hexagonal La2O3, pair made of a zirconium-on-lanthanum substitution and interstitial hydrogen, charge state 0, C1 symmetry, close to Cs by RPBE at r2SCAN's lattice (remark: the structure may be metastable in r2SCAN) -> average distance between the defect H and its 2 neighbouring La atoms in a supercell of 70 lattice sites sampled at a single k-point 2.486 Å